Calculated properties

* H-terminated Si(100)-(2×1), one H per dimer atom, etch step (*Si)2(*SiH)SiCl + Cl2(g) → (*Si)2SiCl2 + *SiHCl (Cl2 breaking the Si-Si dimer bond), simulation cell with a 1.18 nm² cross-section parallel to the surface: r2SCAN+rVV10 Si-Cl distance at the transition state (a bond that the reaction forms, shorter of two) 2.68 Å, Si-Cl distance at the transition state (a bond that the reaction forms, longer of two) 4.71 Å, Cl···Cl separation in the transition state, a bond that is broken 2.18 angstrom, Si···Si separation in the transition state, a bond that is broken 2.63 angstrom, lower bound on the barrier's imaginary frequency along the reaction coordinate at the transition state 107 1/cm
* free-standing (001) slab of tetragonal (P42/nmc) Hf₀.₅Zr₀.₅O₂ with 6 cation layers, bare slab with cations ordered in alternating Hf and Zr planes, Miller indices for a 3.6 × 3.6 × 5.2 Å cell: HSE06 on r2SCAN+rVV10 geometries (remark: not checked against measurements; the k-mesh can miss a band edge) ionization energy averaged over both surfaces 8.34 eV, EA (average of both surfaces) 3.15 eV, theoretical band-gap energy (counting any surface states) 5.19 eV
* α-quartz SiO₂ (space group #154), (B_{Si} + Ga_{Si}) complex, charge state -1, C1 symmetry: RPBE at r2SCAN's lattice average B–O bond length over 3 bonds to the defect B 1.468 angstrom
* Cu₂O(100) with 5.6 bridging OH/nm² (model of native copper oxide), reaction O-H* + Hf(OtBu)4 → O-Hf(OtBu)3* + tBuOH (Hf(OtBu)4 = tetrakis(tert-butoxo)hafnium), cell footprint 1.43 nm²: r2SCAN+rVV10 (remark: crowded by its periodic images) dTS(H–O) of the bond formed in the reaction 1.28 angstrom, dTS(Hf–O) of the bond formed in the reaction 2.15 angstrom, O–H separation at the saddle point for the bond that breaks 1.17 angstrom, Hf–O separation at the saddle point for the bond that breaks 2.18 angstrom, lower bound for the imaginary normal-mode frequency of the first-order saddle point 881 1/cm, ZPE(TS) − ZPE(separated reactants) -0.04 eV